First-principles data

Task: estimate the ωB97M-V/SMD//B3LYP-D4 result for the intermediate in the aqueous cleavage of the Ge-Ge bond of GeH2(OH)-GeH3 (a cluster model of germanium) by water (helped by H3PO4) (3 further explicit waters, etchant at 1 mol/L, direct path with no adduct; at this point: with the bond broken and a new group on the center).
Answer: IAO atomic charge at the Ge centre 1.18 e and IAO partial charge of the leaving germanium atom -0.28 e